{"compound": "bare TiN(100) versus amorphous SiO2 with 4.1 OH per nm²", "system": "initial uptake of bis(N,N'-diisopropylacetamidinato)cobalt with no inhibitor, precursor at 10 Pa", "method": "transition-state theory on rev-vdW-DF2//r2SCAN+rVV10 (no better than guessing on published processes)", "remark": "this method missed its lab check on sticking probabilities; first steps on ideal surfaces, not a film's selectivity; one patch of a glass that a learned potential made; the slab has a lower form; this approach missed its lab check on selectivity; uptake on SiO2 is rough; uptake on TiN(100) may be too high", "lg of the uptake rate on TiN(100) relative to that on SiO₂, at 150 °C": 3.9, "lg of the uptake rate on TiN(100) relative to that on SiO₂, at 250 °C": 5.4}